| Formula | Space group | Method | Computed VBM–CBM gap [eV] |
|---|---|---|---|
| CsCeTiS<sub>4</sub> | P2<sub>1</sub>/m | hybrid DFT (HSE06) | 3.17 |
| Sc<sub>2</sub>CoZn<sub>16</sub> | R3m | DFT (r2SCAN) | 0.00 |